Computed values

r²SCAN gives an O atom (bonded to 3 In and 1 Ga; 3.22 Å from the defect) at interstitial H (charge -1; as H on metal; nearest metals Zn at 1.7 Å, In at 1.8 Å, Zn at 2.9 Å, Ga at 3.2 Å and In at 3.4 Å) in amorphous InGaZnO4 generated with a cooling rate of 270 K/ps (remark: such values missed their lab check; a learned potential made the glass; usually not the lowest form at this charge; includes a lasting rearrangement of the glass) a ¹⁷O NMR quadrupolar coupling parameter C_Q of 3.01 MHz and an EFG asymmetry parameter η of 0.76.